{"formula": "I-42d CuInSe₂(101) covered by P6₃/mmc InGaO₃(0001)", "xc": "r2SCAN+rVV10 with HSE06 band edges", "valence offset (film less substrate) [eV]": -2.84, "conduction offset (film less substrate) [eV]": -0.284}
{"formula": "SrAu2Al2", "sg": "I4/mmm", "xc": "DFT (r2SCAN)", "density [g/cm³]": 8.29, "energy above competing phases [meV/atom]": -18, "cohesive energy [eV/atom]": 3.87, "states at Fermi level [per eV per atom]": 0.49}
{"formula": "Fm-3m Cu(110) contact on Ia-3 Sc₂O₃(110)", "xc": "r2SCAN+rVV10 with HSE06 band edges", "remark": "this method failed a lab check: a barrier's change between two metals on one substrate", "electron barrier [eV]": 1.91, "hole barrier [eV]": 3.78}
{"formula": "F-43m AlSb(110) on R3m GeTe(11-20)", "xc": "r2SCAN+rVV10", "work of separation [J/m²]": 0.982, "shortest distance across [Å]": 2.67, "interface dipole [eV]": -0.0631}
{"formula": "P-42₁c Pd₄S(100) covered by I4₁/amd Mo₂N(101)", "xc": "r2SCAN+rVV10", "work of separation [J/m²]": 4.97, "shortest distance across [Å]": 2.52, "contact potential [eV]": -1.31}
{"formula": "film of Sb₃Au on amorphous HfO₂", "xc": "DFT (r2SCAN)", "remark": "a learned potential made the glass; this method failed a lab check: effective work function on HfO₂", "effective work function [eV]": 4.53}
{"formula": "SnO₂(101)/Sb(0001) interface", "xc": "r2SCAN+rVV10", "spacing [Å]": 2.19}
{"formula": "CaCu₆Ge₂", "sg": "P4/mmm", "case": "(001) facet", "xc": "DFT (r2SCAN)", "surface energy [J/m2]": 1.07}
{"formula": "PdSe2 on MoO3", "xc": "r2SCAN+rVV10", "remark": "unreliable, as it has next to no gap", "binding energy [meV/Å²]": 11.9, "spacing [Å]": 2.85, "interface dipole [eV]": -1.35}
{"formula": "I-42d AgInTe₂(110) covered by I4/mmm TiAl₃(001)", "xc": "r2SCAN+rVV10", "shortest distance across [Å]": 2.67, "interface dipole [eV]": -0.176}
{"formula": "Fm-3m Al(100) on I4/mmm Ca2ZnN2(001)", "xc": "r2SCAN+rVV10 with HSE06 band edges", "remark": "this method failed a lab check: a barrier's change between two metals on one substrate", "electron barrier [eV]": 0.630, "hole barrier [eV]": 0.969}
{"formula": "Pm-3m SrMnO3(110) on Fd-3m Si(110), fit 2", "xc": "r2SCAN+rVV10 with HSE06 band edges", "valence offset (film less substrate) [eV]": -1.32, "conduction offset (film less substrate) [eV]": -0.490}